* near-interface oxygen vacancy in a-HfO2/a-SiO2, structural model 2, 5.3 Å into the amorphous SiO2 from interface 1, total charge 0, reaction: Si-Si + H2 → Si-H + H-Si: DFT-r2SCAN (remark: one path at one site in one model; only H's modes are counted; not checked against measurements) ΔE_ZPE‡ (forward, H) 0.036 eV, ΔE_ZPE‡ (forward, D) 0.026 eV, zero-point shift of the backward barrier, protium -0.109 eV, ZPE correction to the reverse activation energy (D) -0.077 eV, ZPE correction to the reaction energy (H) 0.145 eV, ZPE correction to the reaction energy (D) 0.103 eV
* As_2O≡Ga• near Al2O3 on cation-terminated In0.5Ga0.5As(001), 0.5 Å into the In0.5Ga0.5As from interface 2, the lower cation-terminated (001) face of In0.5Ga0.5As against Al2O3, total charge 0, reaction: Ga• + H2S → Ga-SH + H: DFT-r2SCAN (remark: one path at one site in one model; the released atom ends up bonded, not free; the end is hardly a minimum; only H's modes are counted; not checked against measurements) ΔE_ZPE‡ (forward, H) -0.161 eV, ΔE_ZPE‡ (forward, D) -0.114 eV, zero-point shift of the backward barrier, protium -0.029 eV, ZPE correction to the reverse activation energy (D) -0.021 eV, ZPE correction to the reaction energy (H) -0.131 eV, ZPE correction to the reaction energy (D) -0.093 eV
* V_O near the interface of amorphous Al2O3 deposited on monolayer WSe2, 3.2 Å into the amorphous Al2O3 from interface 1, total charge +1, reaction: H in the O vacancy → the vacancy + H on a nearby anion: r2SCAN+rVV10 (remark: one path at one site in one model; an end point may not be fully relaxed; may include a change elsewhere in the stack; a higher saddle may be missing; only H's modes are counted; not checked against measurements) ΔE_ZPE‡ (forward, H) 0.060 eV, ΔE_ZPE‡ (forward, D) 0.042 eV, zero-point shift of the backward barrier, protium -0.053 eV, ZPE correction to the reverse activation energy (D) -0.037 eV, ZPE correction to the reaction energy (H) 0.112 eV, ZPE correction to the reaction energy (D) 0.079 eV
* •Ga≡N3 defect near the HfO2/GaN(0001) interface, 0.7 Å into the GaN from interface 1, the Ga face, (0001), of GaN against HfO2, total charge 0, reaction: Ga-H + HF → Ga-F + H2: DFT-r2SCAN (remark: one path at one site in one model; only H's modes are counted, with one too many at the saddle; not checked against measurements) ΔE_ZPE‡ (forward, H) 0.041 eV, ΔE_ZPE‡ (forward, D) 0.029 eV, zero-point shift of the backward barrier, protium 0.069 eV, ZPE correction to the reverse activation energy (D) 0.049 eV, ZPE correction to the reaction energy (H) -0.028 eV, ZPE correction to the reaction energy (D) -0.020 eV
* model 2 of the SiO2/Si(001) interface, Si dangling bond (backed by three Si, a centre of the Pb family) near the interface, 1.2 Å into the Si from interface 2, total charge 0, reaction: Si-H + NH3 → Si-NH2 + H2: DFT-r2SCAN (remark: one path at one site in one model; the bonds that change differ from those named; the products have a lower arrangement; only H's modes are counted; not checked against measurements) ΔE_ZPE‡ (forward, H) -0.203 eV, ΔE_ZPE‡ (forward, D) -0.144 eV, zero-point shift of the backward barrier, protium -0.046 eV, ZPE correction to the reverse activation energy (D) -0.033 eV, ZPE correction to the reaction energy (H) -0.157 eV, ZPE correction to the reaction energy (D) -0.111 eV
* MoO2Cl2* → MoO2Cl* + Cl* on H-precovered, Si-terminated tetragonal MoSi2(112) (7.3 H/nm²), 1.24 nm² cell: rev-vdW-DF2 (remark: the surface itself rearranges; the layer rearranges into a higher form than its reference, and a lower one may exist) ZPE correction to E_a,fwd -0.01 eV
* normal C-O bond close to the 4H-SiC(1-100)/SiO2 interface, 0.4 Å into the amorphous SiO2 from interface 1, total charge 0, reaction: C-O + H2O → C-OH + H-O: DFT-r2SCAN (remark: one path at one site in one model; may include a change elsewhere in the stack; the reactants have a lower arrangement; the products have a lower arrangement; only H's modes are counted, with one too many at the saddle; not checked against measurements) ΔE_ZPE‡ (forward, H) -0.040 eV, ΔE_ZPE‡ (forward, D) -0.028 eV, zero-point shift of the backward barrier, protium -0.024 eV, ZPE correction to the reverse activation energy (D) -0.017 eV, ZPE correction to the reaction energy (H) -0.016 eV, ZPE correction to the reaction energy (D) -0.011 eV
* Ge dangling bond bonded to two Si atoms and one Ge atom near the interface between SiO2 and fully relaxed Si0.75Ge0.25(001), 1.4 Å into the Si0.75Ge0.25 from interface 1, total charge 0, reaction: Ge• + HF → Ge-F + H: DFT-r2SCAN (remark: one path at one site in one model; the released atom ends up bonded, not free; only H's modes are counted; not checked against measurements) ΔE_ZPE‡ (forward, H) -0.199 eV, ΔE_ZPE‡ (forward, D) -0.141 eV, zero-point shift of the backward barrier, protium -0.106 eV, ZPE correction to the reverse activation energy (D) -0.075 eV, ZPE correction to the reaction energy (H) -0.093 eV, ZPE correction to the reaction energy (D) -0.066 eV
* near-interface oxygen vacancy in the a-Al2O3/SnO(001) stack, 6.0 Å into the amorphous Al2O3 from interface 1, total charge 0, reaction: the O vacancy + H2 → 2 H on its cations: r2SCAN+rVV10 (remark: one path at one site in one model; only H's modes are counted; not checked against measurements) ΔE_ZPE‡ (forward, H) 0.011 eV, ΔE_ZPE‡ (forward, D) 0.008 eV, zero-point shift of the backward barrier, protium -0.054 eV, ZPE correction to the reverse activation energy (D) -0.038 eV, ZPE correction to the reaction energy (H) 0.065 eV, ZPE correction to the reaction energy (D) 0.046 eV
* near-interface V_N in a pseudomorphic Al0.5Ga0.5N/GaN(0001) heterostructure, 1.6 Å into the GaN from interface 1, the Ga face, (0001), of GaN against Al0.5Ga0.5N, total charge +2, reaction: H in the N vacancy → the vacancy + H on a nearby anion: DFT-r2SCAN (remark: one path at one site in one model; only H's modes are counted; not checked against measurements) ΔE_ZPE‡ (forward, H) 0.011 eV, ΔE_ZPE‡ (forward, D) 0.008 eV, zero-point shift of the backward barrier, protium -0.157 eV, ZPE correction to the reverse activation energy (D) -0.111 eV, ZPE correction to the reaction energy (H) 0.168 eV, ZPE correction to the reaction energy (D) 0.119 eV
* reaction Ru(CH2CHCHCH2)(PhEt)* → Ru(CH2CHCHCH)(PhEt)* + H* on Ru(0001) precovered with 7.5 H per nm², 1.59 nm² cell, PhEt: ethylbenzene: rev-vdW-DF2 (remark: the barrier may be far too high, as the path may not begin at the reactant's lowest pose) ZPE correction to E_a,fwd -0.12 eV
* a Ge dangling bond (backed by two Ge and one O) near the interface of GeO2 on Ge(001), 0.9 Å into the Ge from interface 1, total charge 0, reaction: among the atoms of Ge-Cl + H2O, a step that breaks Ge-Cl and O-H and forms Ge-O, Ge-Cl, Ge-O and O-H: DFT-r2SCAN (remark: one path at one site in one model; a more direct path may be much lower; may include a change elsewhere in the stack; more than one step, with one saddle converged; only H's modes are counted, with one too many at the saddle; not checked against measurements) ΔE_ZPE‡ (forward, H) -0.099 eV, ΔE_ZPE‡ (forward, D) -0.070 eV, zero-point shift of the backward barrier, protium -0.049 eV, ZPE correction to the reverse activation energy (D) -0.035 eV, ZPE correction to the reaction energy (H) -0.050 eV, ZPE correction to the reaction energy (D) -0.035 eV